r²SCAN+rVV10 run on sphalerite-type ZnS(110) with one H2S for each top-layer Zn, one third of them dissociated into SH and H, O atom (in HO2; bonded to O, and to S of the surface) of reacted O3 (split into HO2 (with H from the slab, on S) and HOS (with SH from the slab, on Zn)), areal coverage of 0.82 per square nanometer (remark: the surface is metastable, as it has a lower form; other products may be lower) finished: length of the O–O bond = 1.46 Å, O–S(surf) bond length = 1.60 Å, z coordinate relative to the highest non-hydrogen atom of the slab without adsorbate = 1.8 Å
r²SCAN+rVV10 run on amorphous Si3N4 (F: 4.3 nm⁻², NH: 4.3 nm⁻²), O atom (in O2; bonded to O) of reacted O3 (split into O (on N) and O2 (on Si)), areal coverage of 0.86 per square nanometer (remark: one small patch, and a learned potential made the glass; the surface is metastable, as it has a lower form; other products may be lower) finished: length of the O–O bond = 1.38 Å, z coordinate relative to the highest non-hydrogen atom of the slab without adsorbate = 0.6 Å
RPBE at r²SCAN's lattice run on hexagonal La2O3 (P-3m1), interstitial O, charge 0, at a 6-fold site of O, Ci but nearly C2h symmetry finished: length of the defect's O-O bond = 1.466 Å